cubic BaCl2 in Fm-3m
functional: a fit to the RPA's screening (on r2SCAN's bands)
screening wavenumber: 1.27 Å⁻¹

Ni2ZrO5 in #166
functional: r2SCAN+U
density ρ: 5.03 g/cm3
energy above the lowest-energy combination of other phases: 354 meV/atom

VPd5 in #129
functional: r²SCAN
magnetic moment: 0.00 μB per atom

FeInO2F2 in #109
functional: r²SCAN
atomic volume: 12.1 A^3/atom

SnIr2O6 in Pnnm
functional: r2SCAN+rVV10
formation enthalpy: -1.25 eV/atom

BeWO4 in #141
functional: r²SCAN
formation enthalpy: -2.44 eV/atom

Fe6ZnAlC2 in R-3m, (11-20) surface
functional: r²SCAN
specific surface energy: 2.31 J/m²

orthorhombic NiSe2
functional: r2SCAN+rVV10
density ρ: 6.53 g/cm3
energy above the lowest-energy combination of other phases: 8 meV/atom
atomisation energy per atom: 3.78 eV/atom
experiment: density = 6.73 g/cm³ (marcasite, from X-ray cell)

ZrWO5 in #57
functional: r2SCAN+rVV10
atomic volume: 12.7 A^3/atom

LiAl3Si2N6 in #26
functional: HSE06
theoretical band gap: 5.02 eV

MgZrAs2Se6 in Pmc21
functional: r2SCAN+rVV10
formation enthalpy: -0.78 eV/atom

TiMn7Ni8Sb8 in #216
functional: r²SCAN
magnetic moment: 1.21 μB per atom